r2SCAN+rVV10 with HSE06 band edges run on rhombohedral Bi₂Se₃, interstitial titanium atom (remark: a lower state may be missing; a further charge may be stable; this method missed its lab check) finished: lowest stable charge state = 1 e
r2SCAN-D4/SMD//B3LYP-D4 run on conversion of CH₃C(O)OOH and SiH₂(OH)₂ to CH₃COOH and SiH(OH)₃ in an aqueous medium, purely implicit solvation in pure water, undissociated molecules at 1 M (remark: checked against only a few measurements) finished: G(products) − G(reactants) at 25 °C = -440.2 kJ mol⁻¹
r2SCAN+rVV10//rev-vdW-DF2 run on SiH3 adsorbed on Ru/Si-terminated CsCl-type RuSi(110) precovered with 8.2 CH3 per nm², 0.97 nm² surface supercell (remark: the same calculation in rev-vdW-DF2 missed its lab check on clean surfaces; the surface itself rearranges; the layer rearranges into a higher form than its reference, and a lower one may exist) finished: formation energy w.r.t. SiH₄(g) + H₂(g) = -0.42 eV, ΔE_ads relative to the clean surface (positive = weaker adsorption) = 1.04 eV
LAK on r2SCAN geometries run on amorphous InGaZnO_x (In/Ga/Zn molar ratio 1/2/1), O atom (bonded to 1 In, 1 Ga and 2 Zn; 3.52 Å from the defect) at an O vacancy (charge 0; the missing O was bonded to 2 Ga and 2 Zn; nearest metals Ga at 1.3 Å, Zn at 1.8 Å, Zn at 2.0 Å, Ga at 2.4 Å and Ga at 3.2 Å) (remark: such values missed their lab check; a learned potential made the glass; includes a lasting rearrangement of the glass) finished: ¹⁷O quadrupole coupling constant (C_Q) = 1.97 MHz
r2SCAN molecular dynamics run on freestanding 1L h-BN, recoil ejection of N from the surface, N knocked outward at 0° to the surface normal, no atom higher, 3 N-B bonds to the substrate, 4.06 nm² supercell at 0 K finished: minimum recoil energy for ejection = 20.2 eV, threshold recoil energy divided by the unrelaxed removal energy = 1.53
HSE06 run on ZrSiO₄ (I4₁/amd, no. 141), aluminum-for-silicon substitution next to an oxygen vacancy defect, lowest-energy configuration for each charge state (remark: the supercell may bias an open shell's anisotropy; it may have changed its form; not checked against measurements) finished: Fermi level above EV at which the stable charge state changes between +2 and +1, with +2% biaxial strain in the (001) plane = 0.793 eV
RPBE on r2SCAN geometries run on an extra Rh atom in amorphous Ta4N5, relaxed from the largest voids, mean over sites (remark: the same calculation in r2SCAN missed its lab check; a learned potential made the glass; an estimate, as the glass settled further at some sites; the glass settled further at some sites; single hops understate the barrier to diffusion) finished: solution energy at the saddle point of the lowest-barrier hop, relative to bulk Rh = 1.62 eV
harmonic transition-state theory on RPBE//rev-vdW-DF2 run on reaction Ru(acac)2* → Ru(CH3C(O)CHC(CH2)O)(acac)* + H* on Al/Ru-terminated RuAl(110), acac: acetylacetonate finished: log₁₀ of the forward rate constant kf (s⁻¹) at 200 °C = 12.5, log₁₀ of the forward rate constant kf (s⁻¹) at 300 °C = 12.5, log₁₀ of the forward rate constant kf (s⁻¹) at 400 °C = 12.6, log10 of the reverse rate constant in s⁻¹ at 300 °C, per site at unit coverages = 13.1
RPBE//r2SCAN+rVV10 run on α-cristobalite SiO₂(101) with a single-silanol density of 4.9 nm⁻², reaction O-SiMe(NMe2)2* + H2O → O-SiMe(NMe2)(OH)* + HNMe2 (co-reactant's ligand exchange; following O-H* + SiMe(NMe2)3 → O-SiMe(NMe2)2* + HNMe2; the grafted Si is bonded to one O of the surface), 1.63 nm² surface cell (remark: r2SCAN+rVV10 missed its lab check on barriers; a higher saddle may lie on the way) finished: activation energy Ea measured from the adsorbed state = 1.08 eV, ΔE‡ relative to separated reactants = 0.75 eV, barrier for the reverse step from an intermediate = 0.12 eV
optB88-vdW//rev-vdW-DF2 run on H₂O₂(ads) on Ir(111) with an initial EtCp coverage of 1.9 per nm², 1.61 nm² surface supercell (remark: the same calculation in rev-vdW-DF2 missed its lab check on clean surfaces; the clean surface's cell may differ in width; it binds differently on the clean surface) finished: ΔE_ads relative to the clean surface (positive = weaker adsorption) = -0.10 eV
r2SCAN on HSE06 geometries run on ordered Hf₀.₅Zr₀.₅O₂ (Pc, no. 7), aluminum-for-zirconium substitution next to an yttrium-for-hafnium substitution, polar orthorhombic phase, Hf and Zr in alternate (001) planes, charge -1, spin 1/2, about C1 symmetry, nucleus: O with 1 Al at 2.00 Å, 1 Zr at 2.06 Å and 1 Hf at 2.17 Å, 2.47 Å from the atom with the most spin (remark: this charge is never the stable one) finished: ¹⁷O CQ = -1.56 MHz, spin-up minus spin-down electron count in the atom's Voronoi cell = 0.125 electrons
r2SCAN on HSE06 geometries run on o-HfO₂ (Pca2₁, no. 29), magnesium-for-hafnium substitution next to an interstitial hydrogen atom, charge 0, spin 1/2, about C1 symmetry, nucleus: H with 1 O at 0.98 Å, 1 Mg at 2.16 Å and 1 Hf at 2.52 Å, part of the defect, 2.99 Å from the atom with the most spin (remark: this charge is never the stable one; the electron may be partly the host's own) finished: A_iso(¹H) = -0.31 MHz, T(¹H) (A∥ = A_iso + 2T) = 2.16 MHz, spin-up minus spin-down electron count in the atom's Voronoi cell = 0.000 electrons